Computed values

[ωB97M-V/SMD//B3LYP-D4] Ge–Sn bond cleavage in GeH2(OH)-SnH3 (a cluster model of GeSn) by F⁻ in aqueous solution, 3 further explicit waters, etchant at 1 mol/L, direct path with no adduct (remark: this method missed its lab check): Gibbs free energy of association of the separated reactants into the reactant complex at 25 °C = 27.2 kJ/mol, free energy ΔG at 25 °C of the first activated complex, in which Ge-F forms as Ge-Sn breaks, taking the separated reactants as zero = 103.4 kJ/mol, G(intermediate) − G(separated reactants) at 25 °C (bond broken, new group on the center) = 86.9 kJ/mol, Gibbs free energy of TS2 (Ge–O bond formation with H transfer) relative to the separated reactants at 25 °C = 129.4 kJ/mol, free energy of the product complex with respect to the isolated reactants at 25 °C = 48.9 kJ/mol
[LC-ωPBE-D3(BJ)/SMD//B3LYP-D4] OH⁻-induced splitting of Si(OSiH3)F2-OSiH3 (SiO2 model cluster) at its Si–O bond under aqueous conditions, 3 further explicit waters, etchant at 1 mol/L, associative path (remark: this method missed its lab check): Gibbs free energy of association of the separated reactants into the reactant complex at 25 °C = 38.0 kJ/mol, free energy of TS1 (Si–O formation with H transfer) relative to the isolated reactants at 25 °C = 43.3 kJ/mol, ΔG(separated reactants → intermediate adduct) at 25 °C = -51.4 kJ/mol, G_rel(TS2) at 25 °C (Si–O bond rupture, isolated reactants = 0) = 16.6 kJ/mol, free energy of the product complex with respect to the isolated reactants at 25 °C = -38.1 kJ/mol
[ωB97M-V/C-PCM//B3LYP-D4] hydrolytic cleavage of the silicon–oxygen bond of the SiO2 model compound Si(OH)3-OSiH3 by H2O in an aqueous medium, 1 further explicit water, in pure water, associative path (remark: this method missed its lab check): Gibbs free energy of association of the separated reactants into the reactant complex at 25 °C = 15.6 kJ/mol, Gibbs free energy change at 25 °C from the separated reactants to transition state 1 (Si-O bond-forming step) = 101.9 kJ/mol, ΔG(separated reactants → intermediate adduct) at 25 °C = 94.9 kJ/mol, G(TS2) − ΣG(isolated reactants) for Si–O bond breaking with 2 H transfers at 25 °C = 117.2 kJ/mol, free energy of the product complex with respect to the isolated reactants at 25 °C = 31.3 kJ/mol
[DLPNO-CCSD(T)/CBS//B3LYP-D4 plus ωB97M-V/SMD solvation] Si(OH)3–CH3 + HF·H3O⁺ (aqueous Si–C cleavage, low-k OSG cluster model), 3 further explicit waters, etchant at 1 mol/L, its parts already together, associative path (remark: this method missed its lab check): Gibbs free energy of association of the separated reactants into the reactant complex at 25 °C = 25.0 kJ/mol, ΔG‡(TS1) relative to separated reactants (Si–F formation + 3 H transfers, 25 °C) = 73.1 kJ/mol, ΔG(separated reactants → intermediate adduct) at 25 °C = 17.1 kJ/mol, Gibbs energy at 25 °C of the second activated complex (Si–C bond scission and 2 hydrogen transfers) taking the separated reactants as zero = 165.7 kJ/mol, free energy of the product complex with respect to the isolated reactants at 25 °C = -94.6 kJ/mol
[LC-ωPBE-D3(BJ)/SMD//B3LYP-D4] aqueous-phase Ge–F scission of Ge(OH)3-F by HCl, 3 further explicit waters, etchant at 1 mol/L, its parts already together, associative path (remark: this method missed its lab check): Gibbs free energy of association of the separated reactants into the reactant complex at 25 °C = 17.4 kJ/mol, Gibbs free energy change at 25 °C from the separated reactants to transition state 1 (Ge-Cl bond-forming step) = 22.1 kJ/mol, ΔG(separated reactants → intermediate adduct) at 25 °C = 11.1 kJ/mol, relative Gibbs energy of TS2 (Ge-F cleavage and H transfer, 25 °C, separated reactants = 0) = 31.8 kJ/mol, free energy of the product complex with respect to the isolated reactants at 25 °C = 10.5 kJ/mol
[PBE0-D3(BJ)/SMD//B3LYP-D4] H3PO4-aided reaction of Si(NHSiH3)(NH2)2-NHSiH3 (SiN cluster model) with liquid water to break the Si-N bond, 3 further explicit waters, etchant at 1 mol/L, associative path (remark: this method missed its lab check): Gibbs free energy of association of the separated reactants into the reactant complex at 25 °C = -23.4 kJ/mol, Gibbs free energy change at 25 °C from the separated reactants to transition state 1 (Si-O bond-forming step) = 15.5 kJ/mol, G_rel of the 1st intermediate (adduct, T = 25 °C, referenced to separated reactants) = -4.6 kJ/mol, relative Gibbs energy of TS2 (hydrogen transfer, 25 °C, separated reactants as zero) = -0.4 kJ/mol, ΔG(IM2) relative to isolated reactants (adduct, T = 25 °C) = 2.1 kJ/mol, relative Gibbs energy of intermediate 3 (adduct, 25 °C, separated reactants = 0) = -56.3 kJ/mol
[LC-ωPBE-D3(BJ)/SMD//B3LYP-D4] aqueous Si–N hydrolysis assisted by H3PO4 at the SiH-NH corner site of a Si4(NH)6 cage cluster model of silicon nitride with the remaining corners capped by H, 3 further explicit waters, etchant at 1 mol/L, associative path (remark: this method missed its lab check): Gibbs free energy of association of the separated reactants into the reactant complex at 25 °C = -15.5 kJ/mol, ΔG(separated reactants → intermediate adduct) at 25 °C = -21.9 kJ/mol, free energy of the product complex with respect to the isolated reactants at 25 °C = -126.2 kJ/mol
[ωB97M-V/SMD//B3LYP-D4] the aqueous cleavage of the Si-O bond of Si(OH)F2-OSiH3 (a cluster model of SiO2) by acid hydrolysis with H3O⁺, 3 further explicit waters, etchant at 1 mol/L, associative path (remark: this method missed its lab check; probably too high, as the hydronium must stay beside the bond): Gibbs free energy of association of the separated reactants into the reactant complex at 25 °C = 36.1 kJ/mol, Gibbs free energy change at 25 °C from the separated reactants to transition state 1 (Si-O bond-forming step) = 57.5 kJ/mol, G_rel of the 1st intermediate (adduct, T = 25 °C, referenced to separated reactants) = 51.3 kJ/mol, relative Gibbs energy of TS2 (hydrogen transfer, 25 °C, separated reactants as zero) = 73.8 kJ/mol, ΔG(IM2) relative to isolated reactants (adduct, T = 25 °C) = 70.8 kJ/mol, relative Gibbs energy of intermediate 3 (adduct, 25 °C, separated reactants = 0) = 68.2 kJ/mol
[r2SCAN-D4/SMD//B3LYP-D4] attack of aqueous F⁻, accompanied by NH4⁺, on SiO2 (modeled by the Si(OH)2F-OSi(OH)3 cluster) with rupture of the Si–O bond, 3 further explicit waters, etchant at 1 mol/L, its parts already together, associative path (remark: this method missed its lab check): Gibbs free energy of association of the separated reactants into the reactant complex at 25 °C = -18.2 kJ/mol, Gibbs free energy change at 25 °C from the separated reactants to transition state 1 (Si-F bond-forming step) = 11.2 kJ/mol, ΔG(separated reactants → intermediate adduct) at 25 °C = -10.5 kJ/mol, G_rel(TS2) at 25 °C (Si–O bond rupture, isolated reactants = 0) = 39.6 kJ/mol, free energy of the product complex with respect to the isolated reactants at 25 °C = 1.7 kJ/mol
[PBE0-D3(BJ)/SMD//B3LYP-D4] reaction Si(CH3)3-OSi(OH)3 + HF2⁻ (aqueous Si–O cleavage, cluster model for silylated oxides or low-k films), 3 further explicit waters, etchant at 1 mol/L, associative path (remark: this method missed its lab check): Gibbs free energy of association of the separated reactants into the reactant complex at 25 °C = 6.1 kJ/mol, ΔG(separated reactants → intermediate adduct) at 25 °C = 89.6 kJ/mol, free energy of the product complex with respect to the isolated reactants at 25 °C = 15.1 kJ/mol
[PBE0-D3(BJ)/SMD//B3LYP-D4] OH⁻-induced splitting of Al(OH)2(H2O)-SbH2 (AlSb model cluster) at its Al–Sb bond under aqueous conditions, 3 further explicit waters, etchant at 1 mol/L, hydrolysis (remark: this method missed its lab check; includes the metal's uptake of water; the metal may hold too few waters): Gibbs free energy of association of the separated reactants into the reactant complex at 25 °C = -65.2 kJ/mol, Gibbs energy of the first transition state relative to the separated reactants (Al-Sb breaks, 25 °C) = -55.8 kJ/mol, Gibbs energy of the intermediate relative to the separated reactants (with the bond broken and no new group other than water on the metal, 25 °C) = -70.2 kJ/mol, relative Gibbs energy of TS2 (hydrogen transfer, 25 °C, separated reactants as zero) = -62.9 kJ/mol, free energy of the product complex with respect to the isolated reactants at 25 °C = -119.7 kJ/mol
[LC-ωPBE-D3(BJ)/SMD//B3LYP-D4] the aqueous cleavage of the In-O bond of [In(OH)3-OSi(OH)3]⁻ (a cluster model of a silicate of In) by water, 3 further explicit waters, in pure water, hydrolysis (remark: this method missed its lab check; includes the metal's uptake of water; the metal may hold too few waters; forms with a further bridge, which can be much lower, were left out): Gibbs free energy of association of the separated reactants into the reactant complex at 25 °C = 4.1 kJ/mol, free energy barrier to In–O bond breaking measured from the isolated reactants at 25 °C = 24.0 kJ/mol, free energy of the product complex with respect to the isolated reactants at 25 °C = 9.2 kJ/mol